Simulation summary

- an O vacancy holding one H in amorphous InGaZnO4, charge +1, with H bonded to Ga at 1.63 Å, Zn at 1.85 Å, and 2.71 Å from the nearest O: DFT (r2SCAN) (remark: a learned potential made the glass; this method's wavenumbers just missed their lab check) maximum harmonic vibrational wavenumber of H 1588 cm^-1, net Bader charge of H -0.44 e